Task: estimate the GFN1-xTB (tight binding) result for CSi5 (#21).
Answer: mean atomic volume 18 Å³/atom

Q: What does TM give for Ru3Al2B2 (Cmmm)?
A: The mean atomic volume is 11 Å³/atom.

Q: What does BLYP give for HfMnRhGe (#216)?
A: The mean atomic volume is 16 Å³/atom.

Q: What does LDA+U give for rubidium manganese trichloride (#127) (FM configuration)?
A: The mean atomic volume is 24 Å³/atom.

Task: estimate the PET-MAD-S 1.6 (machine-learned potential) result for Mg6Pd8SbAs (#10) ((001)-plane biaxial strain: +0.5%).
Answer: mean atomic volume 16 Å³/atom

Task: estimate the r2SCAN result for CdAl4Sb4Se (#160) (uniaxial [11-20] strain of +1.2%).
Answer: mean atomic volume 30 Å³/atom

Q: What does r²SCAN+D3(BJ) give for WSnS4 (Pmmn)?
A: The mean atomic volume is 21 Å³/atom.

Task: estimate the PET-OMat-S (machine-learned potential) result for Cr3Ge (#225).
Answer: mean atomic volume 13 Å³/atom

Task: estimate the r2SCAN result for YAuSn2S4 (#10).
Answer: mean atomic volume 23 Å³/atom

Task: estimate the r2SCAN result for Cu6Fe2ZrS8 (#115) (remark: not the ground state).
Answer: mean atomic volume 18 Å³/atom

Task: estimate the LDA result for Ag7Cu (#225).
Answer: mean atomic volume 16 Å³/atom

Q: What does CHGNet 0.3.0+D3(BJ) (machine-learned potential) give for GeCl3 (R-3)?
A: The mean atomic volume is 29 Å³/atom.